Calculated properties

* protonolysis reaction RuOF4(g) + HI(g) → RuOF3I(g) + HF(g): ωB97X-D3(BJ) Ru-F distance (reacting bond in the first reactant) 1.83 Å, Ru-F Mayer bond order (reacting bond in the first reactant) 0.83, Hirshfeld charge on the Ru in the first reactant 1.00 e, H-I distance (reacting bond in the second reactant) 1.61 Å, H-I Mayer bond order (reacting bond in the second reactant) 0.99
* gas-phase formation of Ru(SiCl3)F4 and HF from RuF5 and SiHCl3 by silylation: ωB97X-D3(BJ) Ru-F distance (reacting bond in the first reactant) 1.83 Å, Ru-F Mayer bond order (reacting bond in the first reactant) 0.89, Hirshfeld charge on the Ru in the first reactant 1.02 e, H-Si distance (reacting bond in the second reactant) 1.47 Å, H-Si Mayer bond order (reacting bond in the second reactant) 0.94